1. clean Si(001)-(2×1) surface, band of the antisymmetric Si-Cl stretch of Cl bonded to Si (one mode per cell) at the reacting site after the step SiH2Cl2(g) → SiHCl2* + H* (at the two atoms of one dimer (bare Si and bare C)), supercell cross-section 2.4 nm²: DFT-PBEsol (remark: the product may have lower forms) harmonic wavenumber 548 cm-1
2. OH-terminated amorphous SiO2 (4.1 OH nm⁻²), band of the Si-H stretch of SiH3 bonded to O (the lower in wavenumber of 2 such; one mode per cell) at the reacting site before the step O-H* + O-SiH3* → (O)2SiH2* + H2 (earlier: SiH3(NiPr2) binds at O-H and loses NiPr2 as HNiPr2), supercell cross-section 1.5 nm²: DFT-PBEsol (remark: such values missed their lab check in r2SCAN+rVV10; one small patch, and a learned potential made the glass) harmonic wavenumber 2129 cm-1
3. 4H-SiC (P63mc), pair made of an interstitial hydrogen atom and an interstitial oxygen atom (H_i–O_i), 4H polytype, charge +1, Cs symmetry, local vibrational mode: the 2nd highest of 7, a bend or wag of H across its bond to C: PBEsol at r2SCAN's lattice harmonic wavenumber 1455 cm-1
4. bare beta-Si3N4 (0001), gain peak (mostly the rock of CH3 bonded to C; the higher in wavenumber of 2 such) in the infrared difference spectrum (after less before, reacting groups only, field normal to the surface, 20 cm-1 line width) of the step Hf(NEtMe)4 → Hf(NEtMe)3* + NEtMe*, supercell cross-section 1.5 nm²: r2SCAN+rVV10 (remark: such values missed their lab check in r2SCAN+rVV10; the product may have lower forms) harmonic wavenumber 1219 cm-1
5. hydroxylated alpha-Al2O3 (0001) carrying 15.3 × 10¹⁴ bridging OH/cm², band of the bend of OH bonded to two Al (mixed with the bend of OH bonded to two Al and Hf; the 3rd highest in wavenumber of 4 such; 5 modes per cell) at the reacting site after the step O-H* + O-HfCl3* → (O)2HfCl2* + HCl (earlier: HfCl4 binds at O-H and loses Cl as HCl), supercell cross-section 1.4 nm²: rev-vdW-DF2 (remark: such values missed their lab check in r2SCAN+rVV10; the product may have lower forms; less sure, as it couples to atoms that were held) harmonic wavenumber (intensity-weighted mean) 812 cm-1
6. AlN, interstitial hydrogen atom (H_i), charge -1, C3v symmetry, local vibrational mode: the highest of 2, 2-fold degenerate: PBEsol at r2SCAN's lattice harmonic wavenumber 1641 cm-1